SrPbPI (R3m), nanosheet, 1 layer / rev-vdW-DF2 / mean nearest-neighbour distance 2.993 Å / thickness between the outermost atoms 5.295 Å / a 4.279 Å
hexagonal WN (11$\bar{2}$0) (P$\bar{6}$m2), 4.3 Å film / PBE / mean nearest-neighbour distance 2.113 Å / distance between the top and bottom atomic planes of the slab 2.707 Å / shortest interatomic distance d$_{min}$ 2.087 Å
PtPdGeSi (1 0 0) (Pmn2$_{1}$), 3.6 Å film / PBE / mean nearest-neighbour distance 2.441 Å / distance between the top and bottom atomic planes of the slab 2.933 Å / shortest interatomic distance d$_{min}$ 2.397 Å
ScNbB$_{2}$ (1 0 0) (Pmn2$_{1}$), 7.9 Å film / PBE / mean nearest-neighbour distance 2.062 Å / distance between the top and bottom atomic planes of the slab 6.695 Å / shortest interatomic distance d$_{min}$ 1.730 Å